Simulation summary

| Crystal | Space group | System | Functional | Remark | E_f [eV] |
|---|---|---|---|---|---|
| ScNiF5 | No. 15 | neutral nickel-site vacancy (V_Ni), pure-element reservoirs, 28-atom supercell | DFT-r2SCAN | not the ground state; doubtful: the run may have ended in a false, metastable or unconverged electronic or spin state | 6.3 |
| La8Ir3RhAu3 | R-3m | neutral La vacancy (6-fold site), 30-atom cell, from the pure elements | MS0 | doubtful: it includes the strain energy of another functional's geometry | 3.5 |